First-principles data

Within HSE06, Y3PdNiCuAl3 in P-6 is found to have a computed electronic band gap of 0.00 eV.
Within HSE03, trigonal BaGe₄O₉ in P321 (-0.8% biaxial strain in the (11-20) plane) is found to have a computed electronic band gap of 4.98 eV.
tetragonal CuAuAl₂Se₄ (copper gold aluminum selenide) in I4̄ (at 4 GPa) was studied in HSEsol, where its computed electronic band gap equals 1.90 eV.
orthorhombic InAl₅P₆ (indium aluminum phosphide) in C222 (-2.25% biaxial strain in the (001) plane) was studied in PBEsol, where its computed electronic band gap equals 1.30 eV.
Within HSE06, L12 Rh₃V (+1.6% biaxial strain in the (001) plane, other dimensions held) is found to have a computed electronic band gap of 0.00 eV.
Within r2SCAN, tetragonal CaBaTi₂O₆ (calcium barium titanium oxide) in P4mm is found to have a computed electronic band gap of 2.19 eV.
Within HSE06, Sr2CuMn3P4 in P-4m2 is found to have a computed electronic band gap of 0.00 eV.
Within SCAN, trigonal Sn₅Ge₁₀Si in P3m1 is found to have a computed electronic band gap of 0.00 eV.
Within HSE06, tetragonal AgAuGa₂Se₄ (silver gold gallium selenide) in I4̄ is found to have a computed electronic band gap of 0.81 eV.
monoclinic InYSe₂ (indium yttrium selenide) in C2/c was studied in HSE06, where its computed electronic band gap equals 0.00 eV.
trigonal BiAs₂Te₃ in P3̄m1 (+1.2% shear strain between [1-100] and [0001]) was studied in sX-LDA, where its computed electronic band gap equals 0.00 eV.
Within r2SCAN, NdGeSi in Cmcm is found to have a computed electronic band gap of 0.00 eV.
Ta7Pd6 in R-3m was studied in HSE12s, where its computed electronic band gap equals 0.00 eV.
Within HSE06, tetragonal CrCu₂ intermetallic in I4/mmm (on the lattice of CrAu2) is found to have a computed electronic band gap of 0.00 eV.
Within LDA, triclinic C₁₄H₈AuBi₆O₂ in P1̄ (at 3 GPa) is found to have a computed electronic band gap of 0.00 eV.
Within B3LYP, Cs2ReF6 in P-3m1 is found to have a computed electronic band gap of 4.29 eV.